First-principles data

hafnia in #29, Sr–Sr defect pair (Sr_Hf–Sr_Hf), charge -1, spin 1/2, about C1 symmetry, nucleus: O with 1 O at 2.06 Å, 2 Hf at 2.09 to 2.10 Å and 1 Sr at 2.33 Å, with the most spin | r2SCAN on HSE06 geometries (remark: the electron may be partly the host's own; in a test radical the isotropic part was over 25% off the all-electron value) | ¹⁷O Fermi contact term -88.0 MHz | uniaxial hyperfine constant b of the oxygen-17 nucleus (A∥ = a + 2b) -93.1 MHz
monoclinic zirconium dioxide, H–Mg defect pair (H_i–Mg_Zr), charge 0, spin 1/2, about C1 symmetry, nucleus: O with 1 H at 1.74 Å, 2 Zr at 2.07 to 2.12 Å and 1 Mg at 2.11 Å, 2.7 Å from the atom with the most spin | DFT-HSE06 (remark: this charge is never the stable one) | ¹⁷O Fermi contact term -8.09 MHz | uniaxial hyperfine constant b of the oxygen-17 nucleus (A∥ = a + 2b) -5.95 MHz | oxygen-17 quadrupole coupling constant (QCC) 0.95 MHz | asymmetry parameter η 0.70 | net unpaired spin inside the atomic Voronoi polyhedron 0.033 electrons | l = 0 projected spin population in the atom's PAW sphere 0.001 electrons
α-aluminum oxide, Ru-on-Al substitution (Ru_Al), charge -2, spin 1/2, about C1 symmetry, nucleus: O with 4 Al at 1.79 to 2.09 Å, 4.31 Å from the atom with the most spin | DFT-HSE06 (remark: this charge is never the stable one) | ¹⁷O Fermi contact term -4.99 MHz | uniaxial hyperfine constant b of the oxygen-17 nucleus (A∥ = a + 2b) -0.42 MHz | oxygen-17 quadrupole coupling constant (QCC) -2.27 MHz | asymmetry parameter η 0.88 | net unpaired spin inside the atomic Voronoi polyhedron 0.003 electrons | l = 0 projected spin population in the atom's PAW sphere 0.001 electrons